DFT results

An N atom (bonded to H and 2 C) of intact adsorbed imidazole on dehydrated a-SiO2 (strained, exposed Si sites, 1.4 free OH nm⁻²) (surface coverage 0.69 nm⁻²) was studied in HSE06 ΔSCF on r2SCAN+rVV10 geometries (remark: not checked against measurements; one small patch, and a learned potential made the glass; the surface is metastable, as it has a lower form), where its core-level N 1s binding-energy shift (relative to N bonded to H and 2 C in gaseous imidazole) equals 1.82 eV.